When Al<sub>7</sub>Cu<sub>3</sub>Co<sub>2</sub>Ru<sub>2</sub> (P4mm, tetragonal) (at p = 3 GPa) is calculated with GGA-PBE, the volume strain ε<sub>V</sub> is -1.897 %.
When Zr<sub>2</sub>LaKO<sub>6</sub> (I-42m, tetragonal) ((001) biaxial strain, ε = +1.6%) is calculated with HSE06@PBE, the computed bandgap is 5.41 eV.